Computed values

LAK on r2SCAN geometries predicts that an O atom (bonded to 2 In and 1 Ga; 2.40 Å from the defect) at an O vacancy holding two H (charge +2; as one H on metal and a hydroxyl; the missing O was bonded to 2 In, 1 Ga and 1 Zn; nearest metals In at 1.6 Å, Ga at 2.4 Å, In at 2.5 Å, Zn at 2.8 Å and In at 3.7 Å) in amorphous phase of In-Ga-Zn-O with 4:1:1 cation stoichiometry (remark: such values missed their lab check; a learned potential made the glass) has a nuclear quadrupole coupling constant C_Q of ¹⁷O of 5.62 MHz.
HSE06 ΔSCF on r2SCAN+rVV10 geometries predicts that a C atom (bonded to 2 N) of gaseous 1,3-dimethylimidazol-2-ylidene (IMe) (isolated molecule) has a C 1s binding energy (referenced to the vacuum level, calibrated to one measured line) of 290.24 eV and an E_B(C 1s) − E_B(C 1s of C bonded to 4 H in gas-phase CH4) of -0.60 eV.
rev-vdW-DF2 predicts that CH2C(OH)CHCO on Pt(111) has an adsorption-induced change in zero-point energy of 0.04 eV, a total net Bader charge summed over the adsorbate atoms of 0.01 e, a ΔΦ_ads at an area of 1.29 nm² per adsorbate of -0.32 eV and a harmonic ν_max of the adsorbate of 3576 cm⁻¹.
PBEsol on r2SCAN geometries predicts that Ru_i in amorphous Zr2Al2O7 (total charge -1, E_F halfway between the band edges, sample mean over cells with the metal at each cell's lowest-energy site) (remark: not checked against measurements; a learned potential made the glass) has an E_sol (ref. bulk Ru) of 4.84 eV and an insertion energy relative to an isolated Ru atom of -2.92 eV.
CCSD(T)//PBE0-D3(BJ) predicts that the gas-phase reaction SbH2F → SbH + HF (remark: not checked against measurements) has an enthalpy of reaction at 298 K of 107.6 kJ/mol.
optB88-vdW//rev-vdW-DF2 predicts that CH2CH on the Al-terminated (110) surface of Al3Ti (remark: the same calculation in rev-vdW-DF2 missed its lab check) has a formation energy with CH4(g) and H2(g) as reference states of 2.12 eV.
r2SCAN+rVV10//rev-vdW-DF2 predicts that the dissociation of adsorbed CH3NC(CH3)(O)NCH3 into adsorbed N,N'-dimethylacetamidinate and O on Ru(0001) (Me-amd: N,N'-dimethylacetamidinate) (remark: not checked against measurements) has a reaction energy at infinite separation of the adsorbed species of -1.32 eV.
DFT-r2SCAN gives monoclinic (P21/c) ZrO2 with Lu on 6.25% of the cation sites and compensating vacancies on 1.56% of the O sites (stress-free, one quasi-random Zr30Lu2O63 cell) a tr(ε^S)/3 (static, relative) of 19.7, a smallest principal value of ε_r^S (static) of 16.4, an intermediate principal static dielectric constant (strain-clamped) of 20.6 and a largest principal low-frequency dielectric constant, clamped (fixed strain) of 22.1.
DFT-r2SCAN gives interstitial H in amorphous In-Zn oxide (In:Zn = 5:1) (174-atom sample no. 1) (remark: a learned potential made the glass; not checked against measurements; the RPA puts such levels lower in energy) a (+1/-1) transition level below the conduction band minimum (most stable site for each charge state, hydride only for charge -1) of -1.35 eV.
DFT-HSE06 gives a hydrogen interstitial (H(i)) in HfO2 (Pca21) (most stable geometry for each charge state) (remark: not checked against measurements) a ΔE_form at ε_vol = -1.5% (hydrostatic), q = +1, E_F at VBM of 35 meV, a ΔE_form at ε_vol = +1.5% (hydrostatic), q = +1, E_F at VBM of -41 meV, a ΔE_form (-2% biaxial strain, (001) plane, q = +1, E_F at VBM) of 79 meV, a ΔE_form (+2% biaxial strain, (001) plane, q = +1, E_F at VBM) of -64 meV, a ΔE_f (q = +1, E_F = E_VBM) at -1% strain under uniaxial stress along [100] of 33 meV and a ΔE_f (q = +1, E_F = E_VBM) at +1% strain under uniaxial stress along [100] of -31 meV.
HSE06 on r2SCAN geometries predicts that an O atom (bonded to 2 In and 2 Zn; 2.71 Å from the defect) at an O vacancy (charge 0; the missing O was bonded to 4 Zn; nearest metals Zn at 1.7 Å, Zn at 1.9 Å, Zn at 2.1 Å, Zn at 2.8 Å and Zn at 2.9 Å) in amorphous In-Zn oxide (In:Zn = 1:5) (remark: such values missed their lab check; a learned potential made the glass; it may ionize in a larger cell) has a nuclear quadrupole coupling constant C_Q of ¹⁷O of 3.44 MHz.
DFT-r2SCAN gives an O atom (bonded to 3 Ga; 3.80 Å from the defect) at interstitial H (charge -1; as a hydroxyl; nearest metals Ga at 2.5 Å, Ga at 2.5 Å, Ga at 2.7 Å, Ga at 3.0 Å and Ga at 3.1 Å) in amorphous In-Ga oxide (In:Ga = 1:5) (remark: such values missed their lab check; a learned potential made the glass; metals trap two of the electrons, and in HSE06 such forms are almost never as stable as charge +1; includes a lasting rearrangement of the glass) a nuclear quadrupole coupling constant C_Q of ¹⁷O of 4.02 MHz and a η_Q of 0.35.
RPBE predicts that Heusler LiRhGa2 (remark: not checked against measurements) has a spin-summed Fermi surface area of 37.7 Å⁻², an average Fermi velocity of 8.37 ×10⁵ m/s and an electronic density of states at the Fermi energy, N(E_F) of 0.433 states/(eV atom).
DFT-PBEsol gives the band of the antisymmetric Ge-H stretch of GeH3 bonded to Ge (2 modes per cell) at the reacting site before the step GeH3* → GeH* + H2(g) (at the two atoms of one dimer (Ge-GeH3 and Ge-H)) on otherwise H-terminated Si(001)-2×1 (cell area 2.4 nm²) (remark: not checked against measurements) an I_IR per cell (E ⊥ surface) of 9.9 km/mol.
LAK on r2SCAN geometries predicts that a Ga atom (bonded to 4 O; 3.23 Å from the defect) at interstitial H (charge -1; as a hydroxyl; nearest metals Zn at 2.4 Å, In at 2.6 Å, In at 3.0 Å, Ga at 3.2 Å and Ga at 3.2 Å) in low-density a-InGaZnO4 (ρ = 5.24 g/cm³) (remark: such values missed their lab check; a learned potential made the glass; metals trap two of the electrons, and in HSE06 such forms are almost never as stable as charge +1; includes a lasting rearrangement of the glass) has a ⁷¹Ga NMR quadrupolar coupling parameter C_Q of -21.5 MHz.
TASK on r2SCAN geometries predicts that β-Ga2O3 (C2/m) with substitutional H_O at a concentration of 3.2×10²¹ cm⁻³ (5.56% of O sites) (neutral dopant in a periodic supercell, site coordinated by 3 Ga (1 tetrahedral), undoped r2SCAN lattice parameters, C_s site symmetry, without SOC) (remark: not checked against measurements; another form is close in energy, and other methods may prefer it; its carriers are neither clearly free nor bound) has an electron–dopant scattering potential (rms matrix element × cell volume) for states 0.87 Å⁻¹ apart and 1.74 eV from the band edge of 150 eV Å³.
ωB97M-V//r2SCAN+rVV10 gives the reaction butanal → C4H7O* + H* (as an enolate) on amorphous TiO2 with 4.1 OH per nm² (1.46 nm² cell) (remark: not checked against measurements; one patch of a glass that a learned potential made) a ΔE_rxn (separated reactants → adsorbed products, surface annealed) of -0.54 eV.
ωB97M-V//ωB97X-D3(BJ) predicts that the gas-phase dissociation GaH2(NMe3)⁺ → GaH(NMe3) + H⁺ (remark: not checked against measurements) has a ΔE_diss(0 K) of 10.12 eV.
transition-state theory on PBE0-D3(BJ) gives the gas-phase reaction Zn(OiPr)2 → ZnH(OiPr) + Me2CO (remark: not checked against measurements) a decadic logarithm of k∞ in s⁻¹ at a temperature of 200 °C of -2.0, a decadic logarithm of k∞ in s⁻¹ at a temperature of 300 °C of 0.6 and a decadic logarithm of k∞ in s⁻¹ at a temperature of 400 °C of 2.5.
DFT-HSE06 gives an O vacancy with 2 neighboring O replaced by 2 N, near the a-HfO2/a-In3GaZn2O8 interface (within non-crystalline In3GaZn2O8, 0.5 Å from interface no. 1) (remark: one site in one model) a net spin polarization N↑ − N↓ in charge state -1 of 1 μ_B and a largest atomic Hirshfeld spin population, on Zn, charge state -1 of 0.26 μ_B.
RPBE//rev-vdW-DF2 predicts that N,N'-dimethylacetamidinate transfer from adsorbed Al(N(CH3)2)(Me-amd) to the Al/Co-terminated CoAl(110) surface leaving adsorbed Al(N(CH3)2) (Me-amd: N,N'-dimethylacetamidinate) (remark: this method puts whole depositions too far uphill) has a reaction energy at infinite separation of the adsorbed species of 0.26 eV.
r2SCAN+rVV10 predicts that a shorted capacitor of wurtzite Al0.67Sc0.33N (0001) between Pt(111) electrodes (8 cation planes thick, ordered alloy with zigzag chains of the rarer cation, fcc Pt strained to fit the film, abrupt single-domain model, with 1/3 H added for each outermost cation at its top interface, polarized toward the top interface, at the interface that the polarization points toward) (remark: not checked against measurements) has a largest outward offset of the film's N from its terminal cation layer of -0.55 angstrom.
optB88-vdW//rev-vdW-DF2 gives the surface reaction MoF5_ads → MoF4_ads + F_ads on Mo(110) with 23.2 × 10¹⁴ cm⁻² of preadsorbed B (surface cell area 1.12 nm²) (remark: this method puts whole depositions too far uphill; a ligand has nearly left the adsorbed molecule; an adsorbed state may be short-lived) a reaction energy at infinite separation of the adsorbed species of -1.25 eV.
r2SCAN+rVV10//rev-vdW-DF2 gives H atom transfer from adsorbed CH2C to the Si-terminated NbSi2(10-12) surface, leaving CHC* (remark: not checked against measurements) a reaction energy at infinite separation of the adsorbed species of -0.25 eV.